Computed values

Within HSE, Na3SiB3O8 (space group P-4) is found to have a calculated bandgap of 7.60 eV.
Within HSE, the lead hafnium rhenium oxide Pb₂HfReO₆ (space group C2/m, monoclinic) is found to have a calculated bandgap of 1.56 eV.
Within r2SCAN+rVV10, Y2C3Sb (space group C2/m) is found to have a calculated bandgap of 0.00 eV.
Within r2SCAN+rVV10, the cesium strontium cadmium iodide Cs₂SrCdI₆ (space group P-3m1, trigonal) is found to have a calculated bandgap of 2.70 eV.
SrF2 (space group Amm2) was studied in HSE, where its calculated bandgap equals 9.28 eV.
Within HSE, Zn₃TeS₂ (space group Cc, monoclinic) is found to have a calculated bandgap of 2.58 eV.
Within r2SCAN+rVV10, SnS(P₂S₆) (space group P1, triclinic) is found to have a calculated bandgap of 1.30 eV.
Within HSE, Al₄Ge₃SiSe₄ (space group Pm, monoclinic) is found to have a calculated bandgap of 1.26 eV.
GeV₂O₅ (space group C2/c, monoclinic) was studied in HSE, where its calculated bandgap equals 2.62 eV.
the cobalt palladium zirconium oxide CoPdZrO₆ (space group P-1, triclinic) was studied in r2SCAN+U, where its calculated bandgap equals 1.40 eV.
Within r2SCAN+rVV10, the mercury sulfide HgS₂ (space group P-42₁m, tetragonal) is found to have a calculated bandgap of 1.10 eV.
ScAgC (space group P21/m) was studied in r²SCAN, where its calculated bandgap equals 0.00 eV.
Ag₅(BF₄)₂F₄ (space group P-1, triclinic) was studied in HSE, where its calculated bandgap equals 2.02 eV.
Within HSE, Cr2Mo2N3 (space group P-3m1) is found to have a calculated bandgap of 0.00 eV.
LuMoO4F (space group P21/c) was studied in DD-r2SCANH with spin-orbit coupling, where its calculated bandgap equals 6.74 eV.
Within r2SCAN+U, Fe₂O₃ (iron sesquioxide) (space group P-1, triclinic) is found to have a calculated bandgap of 1.87 eV. Experiment gives Fe2O3 (phase not stated) a band gap of 2.2 eV (bulk).
Within r2SCAN+rVV10, Cd4AsSe2I (space group I-42m) is found to have a calculated bandgap of 0.84 eV.
the magnesium iridium oxide Mg₂IrO₄ (space group Pna2₁, orthorhombic) was studied in r²SCAN, where its calculated bandgap equals 0.54 eV.
Within r²SCAN, Sr₃SiO₅ (strontium oxyorthosilicate) (space group P4/ncc, tetragonal) is found to have a calculated bandgap of 4.65 eV.
Within HSE, GeReO₄ (space group P2₁/c, monoclinic) is found to have a calculated bandgap of 2.01 eV.
the cobalt molybdenum nitride CoMoN₂ (space group P6₃/mmc, hexagonal) (no spin) was studied in r²SCAN, where its calculated bandgap equals 0.00 eV.
Within HSE, the mercury manganese telluride HgMnTe (space group P4/nmm, tetragonal) is found to have a calculated bandgap of 1.47 eV.
Within HSE, the silver magnesium fluoride AgMg₂F₆ (space group C2/m, monoclinic) is found to have a calculated bandgap of 2.73 eV.
Within r2SCAN+rVV10, CaPbO3 (space group Pnma) is found to have a calculated bandgap of 1.24 eV.
Within HSE, the beryllium manganese oxide Be₇Mn₂O₁₁ (space group P2₁, monoclinic) is found to have a calculated bandgap of 2.20 eV.
BaPt5In2 (space group I4/mmm) was studied in r²SCAN, where its calculated bandgap equals 0.00 eV.
Within HSE, Sc₂RhIr₁₁Sn₂B₂ (space group Cm, monoclinic) is found to have a calculated bandgap of 0.00 eV.
Within r²SCAN, the copper hafnium oxide CuHfO₃ (space group P2₁, monoclinic) is found to have a calculated bandgap of 0.67 eV.
HgBrF₂ (space group P2₁/c, monoclinic) was studied in HSE, where its calculated bandgap equals 1.71 eV.
the strontium zirconium selenide Sr₂ZrSe₄ (space group Cmmm, orthorhombic) was studied in r²SCAN, where its calculated bandgap equals 1.54 eV.
Hf5Ti2B2 (space group P21/m) was studied in r²SCAN, where its calculated bandgap equals 0.00 eV.
Be3Sb2P4 (space group C2/m) was studied in r2SCAN+rVV10, where its calculated bandgap equals 0.30 eV.